Calculated properties

Within PET-OMAD-S+D3(BJ) (machine-learned potential), KBrF6(11-20) in R-3m, No. 166 (film 11.5 angstroms in thickness) is found to have a specific surface energy of 0.1 J m-2.
Within LDA, a sulfur substitutional on tellurium in NiTe in R3m, No. 160 (substituted fraction x = 1/15) is found to have an electronic DOS in a window of about ±0.4 eV centered on the Fermi energy of 0.582 states/eV per atom.
Within HSE06, neutral indium on the silicon site in a sheet of InSiTe3 (30 atoms per supercell) is found to have a workfunction of 5.5 eV.
Al2B2N3As(010) in Cm, No. 8 (film 4.0 angstroms in thickness) was studied in PET-OMAD-S (machine-learned potential) (remark: doubtful: a label or description may not fit the structure that was computed), where its specific surface energy equals 1.1 J m-2.